Crystal; Space group; System; Method; Remark; Result
Ta4CN3; P-6m2; O substituting for N (site 1 of 2), 1 in 12; DFT-r2SCAN; -; electronic DOS in a window of about ±0.4 eV centered on the Fermi energy 0.277 states/eV per atom
TaSn4Se10; P-3m1; Bi substituting for Sn (site 2 of 2), 1 in 12; DFT (LDA); -; electronic DOS in a window of about ±0.4 eV centered on the Fermi energy 0.273 states/eV per atom
V2TiMoO8; Immm; -; DFT (LDA); -; "electronic DOS in a window of about ±0.4 eV centered on the Fermi energy 0.635 states/eV per atom; spin polarisation near the Fermi level 43.64 %; largest atomic spin magnetic moment 1.158 Bohr magnetons"
CrNiPt6; P4/mmm; neutral missing Pt atom (VPt) (next to 4 Ni and 8 Pt), simulation box of 32 atoms; DFT (LDA); doubtful; "electronic DOS in a window of about ±0.4 eV centered on the Fermi energy 1.410 states/eV per atom; spin polarisation near the Fermi level 32.73 %; total spin magnetic moment of the cell 6.674 Bohr magnetons; largest atomic spin magnetic moment 2.659 Bohr magnetons"
CoMoRuTi3; P4mm; -; rMS-RPBEl; -; electronic DOS in a window of about ±0.4 eV centered on the Fermi energy 0.756 states/eV per atom
NbS3SeSn; P3m1; N incorporated on the S sublattice (NS) (site 6 of 6), 1 out of 18; r2SCAN-L; -; electronic DOS in a window of about ±0.4 eV centered on the Fermi energy 0.351 states/eV per atom
N5V2W3; Cm; Sb incorporated on the W sublattice (Sb_W) (site 2 of 3), 1 out of 9; DFT-r2SCAN; -; electronic DOS in a window of about ±0.4 eV centered on the Fermi energy 0.235 states/eV per atom
Al2Ti3W3; R32; -; DFT-r2SCAN; -; electronic DOS in a window of about ±0.4 eV centered on the Fermi energy 0.968 states/eV per atom
Be6NiZn; R-3m; Ga incorporated on the Be sublattice (GaBe) (next to 10 Be, 1 Ni and 3 Zn), 1 out of 24; TM; -; electronic DOS in a window of about ±0.4 eV centered on the Fermi energy 0.188 states/eV per atom
mitrofanovite Pt3Te4; R-3m; -; DFT-HSE06; -; electronic DOS in a window of about ±0.4 eV centered on the Fermi energy 0.279 states/eV per atom
SrNiZnGe2; F222; -; GAM; -; electronic DOS in a window of about ±0.4 eV centered on the Fermi energy 0.480 states/eV per atom
Sr3MnN3; P63/m; P substituting for N, 1 in 12; WC; -; "electronic DOS in a window of about ±0.4 eV centered on the Fermi energy 0.452 states/eV per atom; spin polarisation near the Fermi level 52.59 %; total spin magnetic moment of the cell 5.295 Bohr magnetons; largest atomic spin magnetic moment 1.612 Bohr magnetons"
MoNb2S8Ta; Pmm2; neutral missing S atom (VS) (site 3 of 4), simulation box of 24 atoms; HSE06+D3(BJ); doubtful: the average over energy may be far from the value at the Fermi level itself, and can even change the other way; electronic DOS in a window of about ±0.4 eV centered on the Fermi energy 0.335 states/eV per atom
CrInO2; R-3m; Tl incorporated on the In sublattice (TlIn), 1 out of 7; DFT-HSE06; -; "electronic DOS in a window of about ±0.4 eV centered on the Fermi energy 0.040 states/eV per atom; spin polarisation near the Fermi level -2.25 %; total spin magnetic moment of the cell 21 Bohr magnetons; largest atomic spin magnetic moment 2.640 Bohr magnetons"
AsCu3S4; P-43m; O incorporated on the S sublattice (OS), 1 out of 16; DFT-PBEsol; -; electronic DOS in a window of about ±0.4 eV centered on the Fermi energy 0.405 states/eV per atom
Fe6Ga6Mn; Immm; neutral missing Ga atom (VGa) (10-fold site), simulation box of 26 atoms; DFT-PBEsol; -; "electronic DOS in a window of about ±0.4 eV centered on the Fermi energy 0.599 states/eV per atom; spin polarisation near the Fermi level -11.14 %; total spin magnetic moment of the cell 28.24 Bohr magnetons; largest atomic spin magnetic moment 3.603 Bohr magnetons"